First-principles data

Calculations on KNa5O3 in No. 12 with DFT-PBE yield a D_calc of 2.26 g cm⁻³, an energy above the lowest-energy combination of other phases of 26 meV per atom and a cohesion energy of 2.88 eV per atom. Calculations on FeNi2Se4 in No. 121 with DFT (r2SCAN) yield a D_calc of 5.25 g cm⁻³, an energy above the lowest-energy combination of other phases of 120 meV per atom, a cohesion energy of 3.70 eV per atom and a density of states at the Fermi level of 0.52 per eV per atom. Calculations on B2O6SrTi in No. 148 with DFT (r2SCAN) yield a D_calc of 3.73 g cm⁻³, an energy above the lowest-energy combination of other phases of 8 meV per atom and a cohesion energy of 6.64 eV per atom. Calculations on Rb2SbBrCl4 in C2 with r2SCAN+rVV10 yield an atomic volume of 34.0 Å³ per atom. Calculations on Bi3Al2Te3Br9 in Cm (orbitals: Al Bi Br Te) with r2SCAN+D4 yield a calculated difference between the minimum direct gap and the fundamental band gap of the freestanding monolayer of 0.28 eV, an IP of the freestanding monolayer of 6.12 eV, a work function difference ΔΦ between the two faces of a free-standing layer of 3.11 eV, a calculated band gap shift of the free-standing single layer relative to the bulk of -1.18 eV and a 2D magnetization M2D of a freestanding layer of 0 μB per nm². With r2SCAN+rVV10, we obtain for Ca2LiN3V in No. 12 a formation energy per atom of -1.24 eV per atom. Calculations on PaOBr3 (protactinium(V) oxybromide) in No. 12 with DD-r2SCANH with spin-orbit coupling yield a calculated electronic band gap of 3.82 eV. Calculations on BeMgO4Si in No. 82 (start: r²SCAN) with GW (G₀W₀@r2SCAN) yield a calculated electronic band gap of 8.69 eV. Experiment gives AgI (phase not stated) a density of 5.67 g/cm³ (298 K) and a cohesive energy of 453.23 kJ/mol (enthalpy of atomisation at 298 K). With r2SCAN+rVV10, we obtain for rock-salt silver monoiodide a D_calc of 6.98 g cm⁻³, an energy above the lowest-energy combination of other phases of 13 meV per atom and a cohesion energy of 2.57 eV per atom. With DFT-PBE, we obtain for CuLiO in No. 139 a calculated lowest direct bandgap of 1.75 eV. Calculations on BCl4Cs in No. 216 with DFT-PBE yield a net magnetic moment μ of 0.00 Bohr magnetons per atom. Calculations on M'-dysprosium orthotantalate with r2SCAN, averaged at 300 K yield a mean hole effective mass mh* of 2.24 m_e. With DFT-PBE, we obtain for LaSn in P4/mmm an atomic volume of 30.2 Å³ per atom. Calculations on C4FeSc3 in No. 71 with DFT (r2SCAN) yield a formation energy per atom of -0.50 eV per atom. Calculations on PbBiO2I (lead bismuth oxyiodide) in No. 63 with DFT (r2SCAN) yield a formation energy per atom of -1.23 eV per atom. Calculations on Ba4AgCu2FeO8 in P42/mmc with a study of an altermagnet's splitting in HSE06 (with r2SCAN+U's k-mesh correction) (remark: from a coarse k-mesh) yield an average altermagnetic spin splitting (HSE06) of 0.039 eV.